Computed values

## ordered MnGa<sub>0.25</sub>Al<sub>0.75</sub> (space group Pmmm), FM spin arrangement
GGA-PBEsol results
total magnetic moment per atom: 1.2 μB/atom

## Cr<sub>2</sub>Ru<sub>3</sub>Sn (space group P4/mmm), in the Cr<sub>2</sub>Ru<sub>3</sub>Al lattice
GGA-PBEsol results
total magnetic moment per atom: 0.4 μB/atom

## ordered Co<sub>3</sub>Al<sub>0.5</sub>Ga<sub>0.5</sub> (space group P4/mmm), (110) biaxial strain, ε = +0.75%
rMS-RPBEl results
total magnetic moment per atom: 1.1 μB/atom

## AlCrRh4Ga2 (space group P4/mmm)
r2SCAN+rVV10 results
total magnetic moment per atom: 0.0 μB/atom

## Rb2AgCrI6 (space group P-3m1), spins alternating (10-11) planes
GGA-PBEsol results
total magnetic moment per atom: 0.0 μB/atom

## Ce<sub>2</sub>PtRh<sub>5</sub>B<sub>2</sub> (space group I4/mmm)
r²SCAN results
total magnetic moment per atom: 0.1 μB/atom

## Mn<sub>8</sub>C (space group Fm-3m)
GGA-PBEsol results
remark: doubtful
total magnetic moment per atom: 0.1 μB/atom

## MgCrRh<sub>4</sub>Ga<sub>2</sub> (space group P4/mmm)
r2SCAN+rVV10 results
total magnetic moment per atom: 0.0 μB/atom

## La2MnPd3P4 (space group P-4m2)
DFT-LDA results
remark: not the ground state
total magnetic moment per atom: 0.3 μB/atom

## Na<sub>6</sub>CrS<sub>4</sub> (space group P6<sub>3</sub>mc), FM spin arrangement
HSE results
total magnetic moment per atom: 0.4 μB/atom

## Mo<sub>3</sub>VSe<sub>3</sub>Te<sub>5</sub> (space group P3m1), at p = 3 GPa
r2SCAN+rVV10 results
total magnetic moment per atom: 0.1 μB/atom

## CrAl2 (space group Pnma), spins ferromagnetic
GGA-PBEsol results
total magnetic moment per atom: 0.5 μB/atom